{"formula": "Ba2RbAsO", "sg": "Pnma, #62", "xc": "r2SCAN+rVV10", "total magnetic moment per atom [μ_B/atom]": 0.0}
{"formula": "OsV4", "sg": "P42/m, #84", "xc": "DFT (r2SCAN)", "bulk modulus B [GPa]": 245}
{"formula": "Hf2MgSrO6", "sg": "P42/nmc, #137", "xc": "DFT (r2SCAN)", "total magnetic moment per atom [μ_B/atom]": 0.0}
{"formula": "ThNiBN", "sg": "P4/nmm", "xc": "r2SCAN+rVV10", "bulk modulus B [GPa]": 208}
{"formula": "Re2ZnO8", "sg": "P-3m1, #164", "xc": "DFT (r2SCAN)", "formation energy [eV atom⁻¹]": -1.7}
{"formula": "PtSr2O3", "sg": "Imm2, #44", "xc": "r2SCAN+rVV10", "formation energy [eV atom⁻¹]": -2.3}
{"formula": "WTa2C3", "sg": "P63mc, #186", "xc": "DFT (PBEsol)", "bulk modulus B [GPa]": 360}
{"formula": "TaTi2LiN4", "sg": "Pmma, #51", "case": "(100) surface plane", "xc": "DFT (r2SCAN)", "E_surf [J/m²]": 1.3}
{"formula": "zircon-type ScAsO4", "sg": "I41/amd", "xc": "r2SCAN0", "formation energy [eV atom⁻¹]": -2.5}
{"formula": "SrLi2S2", "sg": "Pnma, #62", "xc": "DFT (r2SCAN)", "formation energy [eV atom⁻¹]": -1.8}
{"formula": "Au2Cu10La5Ba2", "sg": "R-3m, #166", "xc": "DFT (r2SCAN)", "formation energy [eV atom⁻¹]": -0.3}
{"formula": "Cr2Fe2O9", "sg": "C2/c, #15", "case": "(111) surface plane", "xc": "r2SCAN+U+rVV10", "E_surf [J/m²]": 0.3}
{"formula": "UZnSr2O6", "sg": "P21/c, #14", "xc": "DFT (r2SCAN)", "theoretical electronic band gap [eV]": 2.0}
{"formula": "TaNd2LaO7", "sg": "Pnma, #62", "xc": "hybrid DFT (HSE06)", "mean atomic volume [Å^3/atom]": 15}
{"formula": "CoFeSi2", "sg": "P21, #4", "case": "(021) surface plane", "xc": "DFT (r2SCAN)", "E_surf [J/m²]": 2.2}
{"formula": "InAg23BAs7S32", "sg": "Cm, #8", "xc": "r2SCANh", "mean atomic volume [Å^3/atom]": 22}
{"formula": "Sn3SiO5", "sg": "Cc", "xc": "DFT (r2SCAN)", "bulk modulus B [GPa]": 30}
{"formula": "W4VGe3", "sg": "I4/mcm, #140", "xc": "DFT (r2SCAN)", "bulk modulus B [GPa]": 247}
{"formula": "Cs7AsTe2", "sg": "Cm, #8", "case": "(010) surface plane", "xc": "r2SCAN+rVV10", "remark": "the crystal distorts in a learned potential", "ionisation energy I at the semilocal level [eV]": 1.86, "semilocal electron affinity χ = E_vac − E_C [eV]": 1.26}
{"formula": "ZnGe2I6", "sg": "P-3m1, #164", "case": "Ge-site Ga (Ga_Ge)", "xc": "the study of a defect (r2SCAN+rVV10, against HSE06's band edges)", "formation energy of the dopant with the Fermi level at midgap [eV]": 0.79}
{"formula": "GaSrSbO", "sg": "P63mc, #186", "xc": "r2SCAN+rVV10", "density [g/cm^3]": 5.26, "energy above the convex hull of competing phases [meV/atom]": 27, "atomisation energy per atom [eV atom⁻¹]": 4.30}
{"formula": "ZnLaAsO", "sg": "P63mc, #186", "xc": "DFT (r2SCAN)", "formation energy [eV atom⁻¹]": -2.0}
{"formula": "L12 Pt3Hf", "xc": "DFT (r2SCAN)", "formation energy [eV atom⁻¹]": -1.2, "experiment": "Pt3Hf (P63/mmc): formation enthalpy = -513 kJ/mol (298 K)"}
{"formula": "GaNi5Te2", "sg": "I4/mmm, #139", "case": "(001) surface plane, slab: large", "xc": "DFT (r2SCAN)", "E_ads of CO (r2SCAN) [eV]": 0.07}
{"formula": "YNaCs2Br6", "sg": "P21/c, #14", "case": "(110) surface plane", "xc": "DFT (r2SCAN)", "E_surf [J/m²]": 0.2}
{"formula": "ScMg2CuTe4", "sg": "I-4, #82", "case": "(102) surface plane", "xc": "r2SCAN+rVV10", "E_surf [J/m²]": 0.5}
{"formula": "GaLiSe2", "sg": "Pmc21, #26", "xc": "r2SCAN+rVV10", "total magnetic moment per atom [μ_B/atom]": 0.0}
{"formula": "Ta16CuGe4C8Se8", "sg": "P63/mmc", "xc": "DFT (r2SCAN)", "G [GPa]": 47, "Young's modulus of elasticity [GPa]": 124}
{"formula": "Cu2CdSiSe4", "sg": "Pmn21", "case": "(010) surface", "xc": "DFT (r2SCAN)", "ionization potential [eV]": 5.1}
{"formula": "Ta2Ru2LaCaBa2O12", "sg": "P42/nnm, #134", "xc": "DFT (r2SCAN)", "mean atomic volume [Å^3/atom]": 13}
{"formula": "ZnCuNaTe2", "sg": "P3m1, #156", "case": "H interstitial defect (H_i)", "xc": "the study of a defect (r2SCAN, against HSE06's band edges)", "mid-gap defect formation energy in the most favourable chemical-potential limit [eV]": 1.61}
{"formula": "AsTeSe", "sg": "C2/m, #12", "xc": "hybrid DFT (HSE06)", "theoretical electronic band gap [eV]": 0.7}